amorphous indium gallium zinc oxide with an atomic ratio of In:Ga:Zn = 5:1:3, O atom (bonded to 2 In and 2 Zn; 3.23 Å from the defect) at an O vacancy (charge 0; the missing O was bonded to 3 In and 1 Ga; nearest metals In at 2.0 Å, In at 2.1 Å, In at 2.3 Å, Ga at 2.6 Å and In at 3.5 Å) / r2SCAN meta-GGA (remark: not checked against measurements; a learned potential made the glass; it may ionize in a larger cell; with the core hole its sign may differ) / initial-state contribution to the O 1s binding energy shift from the average over O atoms in the defect-free film -0.03 eV / initial-state ΔBE(O 1s) vs. the same atom without the defect 0.16 eV
amorphous indium gallium zinc oxide with an atomic ratio of In:Ga:Zn = 2:1:2, O atom (neighbours Ga at 1.82 Å (which has 4 O), Zn at 2.01 Å (4 O), In at 2.08 Å (4 O); 2.77 Å from the defect) at an O vacancy (charge +2; the missing O was bonded to 1 Ga and 3 Zn; nearest metals Ga at 2.1 Å, Zn at 2.2 Å, Zn at 2.3 Å, Zn at 2.7 Å and Zn at 3.2 Å) / r2SCAN ΔSCF (remark: not checked against measurements; a learned potential made the glass; includes a lasting rearrangement of the glass; without the cell's charged background, about 0.2 eV higher per unit of positive charge) / EB(O 1s) − ⟨EB(O 1s, defect-free film)⟩ 0.55 eV
4H polytype of SiC (P6₃mc) with aluminum substituted for 2.08% of its carbon atoms (1.0×10²¹ dopants per cm³), periodic supercell, dopant charge state q = 0, h site next to 4 Si, undoped r2SCAN cell parameters, site point group 3m, SOC not included / LAK on r2SCAN geometries (remark: not checked against measurements; another form is close in energy, and other methods may prefer it) / total spin moment per impurity 1 Bohr magnetons / on-site magnetic moment of aluminum 0.15 Bohr magnetons / magnetic moment on the neighbours of Al 0.20 Bohr magnetons
H-covered Ru(0001) (θ = 1 ML, fcc sites), N atom (in C6H19N2Si, which has no bond to the surface; bonded to 2 C and Si) of reacted SiMe2(NMe2)2 (turned into C6H19N2Si (with H from the slab, with no bond to the surface)), θ = 0.99 nm⁻² / r2SCAN ΔSCF on r2SCAN+rVV10 geometries (remark: not checked against measurements; other products may be lower) / initial-state part of the N 1s shift (relative to N bonded to 2 C and Si in gaseous SiMe2(NMe2)2, after adding the adsorbate-free surface's work function) 2.84 eV
gas-phase dissociation Ir(MeCp)(C4H6)⁻ (rearranged) → Ir(MeCp)⁻ + 1,3-C4H6, ligand: butadiene / ωB97M-V//ωB97X-D3(BJ) (remark: not checked against measurements; the ion is at best metastable) / ΔE_diss(0 K) 2.91 eV
Al_Hf–V_O complex at the 180° (010) domain wall in orthorhombic Pca2_1 HfO₂, tetragonal distortion in phase across the boundary, polar layers not offset, net charge +1, pair at nonpolar parent coordinates (0, 0, 0) and (-0.25, -0.25, -0.25), O site of coordination number 3, 53 Å² of boundary per pair / LDA on r2SCAN+rVV10 geometries (remark: not checked against measurements; the defect partly reverses its neighbours; the wall slides freely from some places; uncorrected for its images' field, which can attract the wall) / binding energy of the defect to the domain wall, positive for attraction 1.001 eV
[1-10] Σ3 asymmetric tilt GB of face-centered cubic Cu, boundary plane (110)/(114) / r2SCAN + Landauer transport (remark: this method missed its lab check) / specific resistance (resistance × area) 0.0971 fΩ m² / mean electron reflectivity seen from the (110) grain 11.6 % / mean electron reflectivity seen from the (114) grain 8.50 % / G/A (Landauer) 1.037 ×10¹⁵ S/m²
t-Hf₀.₅Zr₀.₅O₂ (space group P42/nmc) co-doped with 6.25% Gd and 3.12% Ge on cation sites plus 1.56% compensating V_O per O site, relaxed lattice parameters and positions (zero stress), one Zr₁₅Hf₁₄Gd₂GeO₆₃ SQS, no configurational averaging / DFT-LDA (remark: the same calculation in r2SCAN+rVV10 missed its lab check) / energy difference from the polar Pca2_1 phase, E − E(Pca2_1) -25.9 meV per formula unit
shorted FeCAP made of (001)-oriented Pca21 Hf₀.₅Zr₀.₅O₂ and W(110) electrodes, 8 cation planes thick, ordered alloy, bcc W strained to fit the film, abrupt single-domain model, polarization counted from cubic fluorite, with W in place of all the outermost cations and 1 O added for each outermost cation at its top interface, polarized toward the top interface / PBEsol on r2SCAN+rVV10 geometries (remark: the same calculation in HSE06 missed its lab check) / electron barrier height for polarization directed away from the interface 1.32 eV / electron Schottky barrier height with polarization pointing toward the interface 1.15 eV / p-type Schottky barrier with polarisation pointing away from the interface 2.72 eV / hole barrier Φh at the interface with positive bound polarization charge 2.89 eV
H₃PO₄-induced splitting of Si(OH)₃-OSiH₃ (SiO₂ model cluster) at its Si–O bond with H₃O⁺ as co-reactant under aqueous conditions, reactants plus 3 explicit H2O, preformed etchant complex conc. 1 M, associative mechanism / LC-ωPBE-D3(BJ)/SMD//B3LYP-D4 (remark: this method missed its lab check) / ΔG of the reactant complex vs. separated reactants (25 °C) 11.2 kJ/mol / ΔG_TS1 vs. isolated reactants (Si–O bond making plus 2 H transfers, T = 25 °C) 59.3 kJ/mol / Gibbs free energy of the first intermediate (adduct) relative to the separated reactants at 25 °C 43.4 kJ/mol / relative Gibbs energy of TS2 (hydrogen transfer, 25 °C, separated reactants as zero) 63.8 kJ/mol / Gibbs free energy of the second intermediate (adduct) relative to the separated reactants at 25 °C 56.1 kJ/mol / Gibbs energy ΔG at 25 °C of transition state 3 (silicon–oxygen bond cleavage accompanied by hydrogen transfer) referenced to infinitely separated reactants 61.5 kJ/mol
pair of neutral Co and Mo atoms in vacuum, lowest-energy state found, zero impact parameter, as a function of c.m. collision energy / scalar-relativistic Hartree-Fock (remark: not checked against measurements) / distance of closest approach at 10 eV 1.665 Å / distance of closest approach at 30 eV 1.291 Å / distance of closest approach at 100 eV 1.016 Å / distance of closest approach at 300 eV 0.801 Å / distance of closest approach at 1000 eV 0.600 Å / distance of closest approach at 3000 eV 0.4204 Å
α-quartz SiO2 [P3221], C on Si's site next to Sn on Si's site, charge +1, spin 1/2, about C1 symmetry, nucleus: Si with 4 O at 1.61 to 1.62 Å, 4.22 Å from the atom with the most spin / PBEsol on HSE06 geometries / integrated spin magnetization in the atom's Voronoi volume 0.000 electrons